B2GP-PLYP-D3(BJ)//ωB97X-D3(BJ) predicts that I⁻ production by DEA to gas-phase NI2 with NI as the neutral fragment (remark: not checked against measurements) has a thermochemical onset at 0 K of -1.64 eV.
PBE0-D3(BJ)//ωB97X-D3(BJ) predicts that the gas-phase dissociative ionization e⁻ + AlH(OH)2 → Al(OH)2 + H⁺ + 2 e⁻ (remark: not checked against measurements) has a thermochemical onset at 0 K of 17.08 eV.
ωB97M-V//ωB97X-D3(BJ) gives the gas-phase dissociative ionization e⁻ + Ge(OH)(acac) → Ge(OH)⁺ + acac + 2 e⁻ (acac: acetylacetonato) (remark: not checked against measurements) a thermochemical onset at 0 K of 10.83 eV.
B2GP-PLYP-D3(BJ)//ωB97X-D3(BJ) predicts that the appearance of H⁺ from gaseous C2HCl3 under electron impact (co-products: CCl2CCl + 2 e⁻) (parent molecule: trichloroethylene) (remark: this method's mean absolute error is over its lab check's limit) has a thermochemical onset at 0 K of 18.24 eV.
PBE0-D3(BJ)//ωB97X-D3(BJ) predicts that the gas-phase ion-pair formation e⁻ + Ir(Me-amd)(CO) → Ir(CO)⁺ + Me-amd⁻ + e⁻ (Me-amd: N,N'-dimethylacetamidinato) (remark: not checked against measurements) has a thermochemical onset at 0 K of 10.50 eV.
PBE0-D3(BJ)//ωB97X-D3(BJ) predicts that the gas-phase ion-pair formation e⁻ + SiMe3(NCO) → SiMe2(NCO)⁺ + CH3⁻ + e⁻ (remark: not checked against measurements) has a thermochemical onset at 0 K of 10.46 eV.
r2SCAN-D4//ωB97X-D3(BJ) gives the gas-phase ion-pair formation e⁻ + WO2(OMe) → WO(OMe)⁺ + O⁻ + e⁻ (remark: not checked against measurements; a ground state's spin is unsure) a thermochemical onset at 0 K of 13.58 eV.
ωB97M-V//ωB97X-D3(BJ) predicts that the appearance of Cl⁺ from gaseous TaCl2 under electron impact (co-products: TaCl + 2 e⁻) (remark: not checked against measurements; includes a large, rough spin-orbit shift; a ground state's spin is unsure) has a thermochemical onset at 0 K of 17.90 eV.
B2GP-PLYP-D3(BJ)//ωB97X-D3(BJ) gives the gas-phase ion-pair formation e⁻ + Ga(C5Me5) → Ga⁺ + C5Me5⁻ + e⁻ (remark: not checked against measurements) a thermochemical onset at 0 K of 8.18 eV.
PBE0-D3(BJ)//ωB97X-D3(BJ) gives the gas-phase electron-impact dissociative ionization CrO2(OH) + e⁻ → OH⁺ + CrO2 + 2e⁻ (remark: not checked against measurements; the double hybrid and the other functionals disagree) a thermochemical onset at 0 K of 16.78 eV.
ωB97M-V//ωB97X-D3(BJ) gives the gas-phase dissociative electron attachment e⁻ + C4F10 → CF3CFCF2CF3⁻ + F (parent molecule: decafluorobutane) (remark: not checked against measurements) a thermochemical onset at 0 K of 2.24 eV.
B2GP-PLYP-D3(BJ)//ωB97X-D3(BJ) predicts that H⁻ production by DEA to gas-phase TiHF3 with TiF3 as the neutral fragment (remark: not checked against measurements) has a thermochemical onset at 0 K of 1.80 eV.
B2GP-PLYP-D3(BJ)//ωB97X-D3(BJ) predicts that the gas-phase dissociative electron attachment e⁻ + Ru(C2Me2)(CO)3 → Ru(CO)3⁻ + MeC≡CMe (C2Me2: 2-butyne) (remark: not checked against measurements) has a thermochemical onset at 0 K of 0.03 eV.
B2GP-PLYP-D3(BJ)//ωB97X-D3(BJ) gives F atom elimination from GeHF3 upon gas-phase electron capture to leave the GeHF2⁻ anion (remark: not checked against measurements) a thermochemical onset at 0 K of 2.89 eV.
r2SCAN-D4//ωB97X-D3(BJ) gives O⁻ formation from gaseous WO2I2 by electron-induced ion-pair dissociation, leaving WOI2⁺ (remark: not checked against measurements) a thermochemical onset at 0 K of 13.80 eV.
r2SCAN-D4//ωB97X-D3(BJ) gives the gas-phase dissociative ionization e⁻ + SiF2(OiPr) → SiF2⁺ + OiPr + 2 e⁻ (remark: not checked against measurements) a thermochemical onset at 0 K of 13.51 eV.
CCSD(T)//ωB97X-D3(BJ) gives the gas-phase ion-pair formation e⁻ + MgH(tBu) → MgH⁻ + tBu⁺ + e⁻ (remark: not checked against measurements) a thermochemical onset at 0 K of 8.07 eV.
PBE0-D3(BJ)//ωB97X-D3(BJ) gives the gas-phase dissociative ionization e⁻ + TaCl4(NHMe) → TaCl3(NHMe)⁺ + Cl + 2 e⁻ (remark: not checked against measurements) a thermochemical onset at 0 K of 10.36 eV.
ωB97M-V//ωB97X-D3(BJ) predicts that the gas-phase DI channel e⁻ + RhF6 → 2e⁻ + RhF5⁺ + F (remark: not checked against measurements) has a thermochemical onset at 0 K of 14.58 eV.
r2SCAN-D4//ωB97X-D3(BJ) gives the gas-phase ion-pair formation e⁻ + Si(OtBu) → Si⁻ + OtBu⁺ (rearranged) + e⁻ (remark: not checked against measurements) a thermochemical onset at 0 K of 8.86 eV.
ωB97M-V//ωB97X-D3(BJ) predicts that H⁻ formation from gaseous CHI3 by electron-induced ion-pair dissociation, leaving CI3⁺ (remark: not checked against measurements) has a thermochemical onset at 0 K of 10.67 eV.
B2GP-PLYP-D3(BJ)//ωB97X-D3(BJ) predicts that the gas-phase electron-impact dissociative ionization MoCl(CO) + e⁻ → CO⁺ + MoCl + 2e⁻ (remark: not checked against measurements) has a thermochemical onset at 0 K of 15.50 eV.
ωB97M-V//ωB97X-D3(BJ) gives the gas-phase DI channel e⁻ + TiHCl3 → 2e⁻ + TiCl3⁺ + H (remark: not checked against measurements) a thermochemical onset at 0 K of 11.19 eV.
PBE0-D3(BJ)//ωB97X-D3(BJ) predicts that O⁻ formation from gaseous SeO2(OH) by electron-induced ion-pair dissociation, leaving SeO(OH)⁺ (remark: not checked against measurements) has a thermochemical onset at 0 K of 10.29 eV.